First-principles data

PaTl2K3Se6 (C2/m); r2SCAN+rVV10; average Bader volume of K: 21.7 Å3; average Bader volume of Tl: 25.9 Å3; average Bader volume of Pa: 20.3 Å3; average Bader volume of Se: 37.1 Å3
NbCrO4 (Pbcn); r2SCAN+U; electron effective mass m_n* (density of states): 3.2 m₀; conduction band effective density of states N_c at 300 K: 1.5e+20 cm^-3; energy difference from the first conduction band to the next with the same spin: 0.14 eV; hole mass: 6.7 m₀; density of states effective mass of holes: 11 m₀; effective density of states for holes at T = 300 K: 8.6e+20 cm^-3
Cu5Pt5Y2 (Pmmm); r²SCAN; ratio of absorption cross-section to particle volume for a small sphere suspended in water at wavelengths of 400 to 700 nm: 15 μm²/μm³; ratio of absorption cross-section to particle volume for a small sphere suspended in water at wavelengths of 700 to 1350 nm: 4.4 μm²/μm³
Bi2CuO3(SO4) (C2/c); r2SCAN+U; magnetization M: 0.00 μB/atom